{"formula": "Y₃Al", "sg": "Pm-3m", "xc": "LDA", "theoretical energy band gap [eV]": 0.00}
{"formula": "Hf₂Ti₂NiPd", "sg": "Pmn2₁", "xc": "HSE06", "theoretical energy band gap [eV]": 0.00}
{"formula": "Rh", "case": "slab model of the (0001) surface, t ≈ 13 Å, outermost Rh atoms replaced with Pd", "xc": "HSE06", "theoretical energy band gap [eV]": 0.00}
{"formula": "Sr₂Ag₂NiO₂Se₂", "sg": "I4/mmm", "case": "(100) surface plane, 4.0-Å-thick slab", "xc": "HSE06", "theoretical energy band gap [eV]": 0.00}
{"formula": "RbNaCdO₂", "sg": "C2/c", "xc": "GW (G0W0@r2SCAN)", "theoretical energy band gap [eV]": 2.74}
{"formula": "Mg₄GaSn", "sg": "P4/mmm", "case": "(101) surface plane, 7.6-Å-thick slab", "xc": "HSE06", "theoretical energy band gap [eV]": 0.00}
{"formula": "BaAg₂SnS₂Se₂", "sg": "C2", "case": "(100) surface plane, 8.2-Å-thick slab", "xc": "HSE06", "theoretical energy band gap [eV]": 2.15}
{"formula": "ordered Ag₂Zn₀.₅Cd₀.₅AlTe₄", "sg": "C2", "xc": "optB88-vdW", "theoretical energy band gap [eV]": 0.00}